Calculated properties

Formula  Space group  System  Theory  Result  measured
Ba₄Pd  #10  -  r²SCAN+rVV10  mass density 4.15 g/cc; energy relative to competing phases -13 meV per atom; atomization energy per atom 2.94 eV/atom; N(E_F) 0.48 per eV per atom  -
Au3InBi2  Cmcm  -  r²SCAN+rVV10  mass density 12.85 g/cc; energy relative to competing phases 3 meV per atom; atomization energy per atom 3.29 eV/atom; N(E_F) 0.33 per eV per atom  -
NiSi₃₂  #217  non-spin-polarized  r²SCAN+rVV10  mass density 2.47 g/cc; atomization energy per atom 4.79 eV/atom  -
BaAu₃Si₂  #62  -  r2SCAN meta-GGA  mass density 9.74 g/cc; energy relative to competing phases 132 meV per atom; atomization energy per atom 3.97 eV/atom; N(E_F) 0.22 per eV per atom  -
Bi₈MoAs₇S₂₄  #1  -  r²SCAN+rVV10  mass density 5.36 g/cc; energy relative to competing phases 89 meV per atom; atomization energy per atom 3.33 eV/atom  -
Ti2ReZn  Fm-3m  -  r2SCAN meta-GGA  mass density 9.55 g/cc; energy relative to competing phases 50 meV per atom; atomization energy per atom 4.96 eV/atom; N(E_F) 0.61 per eV per atom  -
Ta₂Te₃  #194  non-spin-polarized  r²SCAN+rVV10  mass density 9.98 g/cc; atomization energy per atom 5.05 eV/atom; N(E_F) 0.348 per eV per atom  -
Mn₂VGa  #225  -  r2SCAN meta-GGA  mass density 6.91 g/cc; energy relative to competing phases -42 meV per atom; atomization energy per atom 3.80 eV/atom; N(E_F) 0.49 per eV per atom  -
Bi₃InTe₆  #160  -  r²SCAN+rVV10  mass density 7.31 g/cc; energy relative to competing phases 12 meV per atom; atomization energy per atom 2.80 eV/atom  -
TlSn₂Te₃  #164  -  r2SCAN meta-GGA  mass density 6.93 g/cc; energy relative to competing phases 9 meV per atom; atomization energy per atom 2.86 eV/atom; N(E_F) 0.54 per eV per atom  -
MgCN₂  #166  -  r²SCAN+rVV10  mass density 2.50 g/cc; energy relative to competing phases -325 meV per atom; atomization energy per atom 5.57 eV/atom  -
Mn₂Pd₇Au₃  #69  -  r2SCAN meta-GGA  mass density 12.85 g/cc; energy relative to competing phases 9 meV per atom; atomization energy per atom 4.07 eV/atom; N(E_F) 0.53 per eV per atom  -
Ca15Cu16MgO32  I4/mmm  -  r²SCAN+U  mass density 4.83 g/cc; energy relative to competing phases 35 meV per atom  -
Sr₂MnMoO₆  #14  -  r2SCAN meta-GGA  mass density 5.53 g/cc; energy relative to competing phases -3 meV per atom; atomization energy per atom 5.63 eV/atom  Sr2MnMoO6 ((NH4)3FeF6 type, Fm-3m): density = 5.516 g/cm³ (X-ray density)
Mg₃₆TcIr₁₇  #123  -  r2SCAN meta-GGA  mass density 7.83 g/cc; energy relative to competing phases 48 meV per atom; atomization energy per atom 3.81 eV/atom; N(E_F) 0.32 per eV per atom  -
HfSeS  #156  -  r²SCAN+D4  mass density 6.61 g/cc; energy relative to competing phases 2 meV per atom  -
MgPd₇As₂  #139  -  r2SCAN meta-GGA  mass density 9.49 g/cc; energy relative to competing phases 13 meV per atom; atomization energy per atom 4.08 eV/atom; N(E_F) 0.30 per eV per atom  -
Al₇ZrTa₁₆O₄₈  #69  -  r2SCAN meta-GGA  mass density 8.35 g/cc; energy relative to competing phases 50 meV per atom; atomization energy per atom 7.15 eV/atom  -
CeHoSi  #139  -  r²SCAN+rVV10  mass density 7.80 g/cc; energy relative to competing phases -16 meV per atom; N(E_F) 1.16 per eV per atom  -
MgTi8Sn7F48  Fm-3m  -  PBE0  mass density 2.96 g/cc; energy relative to competing phases 31 meV per atom  -
Cu₆ZnGe  #187  -  r²SCAN+rVV10  mass density 9.03 g/cc; energy relative to competing phases 2 meV per atom; atomization energy per atom 3.85 eV/atom; N(E_F) 0.29 per eV per atom  -
Ag₂CdGeTeSe₃  #8  -  r²SCAN+rVV10  mass density 5.83 g/cc; energy relative to competing phases 37 meV per atom; atomization energy per atom 3.07 eV/atom  -
NdCrO4  I41/amd  -  HSE06 hybrid DFT  mass density 5.05 g/cc; energy relative to competing phases -30 meV per atom  -
ordered AgTe₀.₅S₁.₅  #9  -  r2SCAN meta-GGA  mass density 5.14 g/cc; energy relative to competing phases -15 meV per atom; atomization energy per atom 2.90 eV/atom  -
Nb₂CuSi₂  #71  -  r2SCAN meta-GGA  mass density 7.00 g/cc; energy relative to competing phases 24 meV per atom; atomization energy per atom 5.77 eV/atom; N(E_F) 0.42 per eV per atom  -
Hf₃Al₃C₅  #194  -  r²SCAN+rVV10  mass density 8.64 g/cc; energy relative to competing phases -4 meV per atom; atomization energy per atom 7.08 eV/atom; N(E_F) 0.07 per eV per atom  -
Ta3Sb5O15  Pnc2  -  r²SCAN+rVV10  mass density 7.00 g/cc; energy relative to competing phases 72 meV per atom; atomization energy per atom 5.73 eV/atom  -
ZrSb2  I4/mcm  -  r2SCAN meta-GGA  mass density 7.58 g/cc; energy relative to competing phases 32 meV per atom; atomization energy per atom 4.20 eV/atom; N(E_F) 0.12 per eV per atom  -
BaMg₄Si₃  #123  -  r2SCAN meta-GGA  mass density 2.90 g/cc; energy relative to competing phases -11 meV per atom; atomization energy per atom 3.20 eV/atom; N(E_F) 0.11 per eV per atom  -
La₂MoO₆  #121  -  r²SCAN+rVV10  mass density 5.29 g/cc; energy relative to competing phases 99 meV per atom; atomization energy per atom 6.63 eV/atom  -
AgIn2I3  Pnma  -  r²SCAN+rVV10  mass density 5.44 g/cc; energy relative to competing phases 60 meV per atom; atomization energy per atom 2.53 eV/atom  -
CsCl-type HoRh  -  -  r2SCAN meta-GGA  mass density 11.45 g/cc; energy relative to competing phases -102 meV per atom; N(E_F) 0.41 per eV per atom  -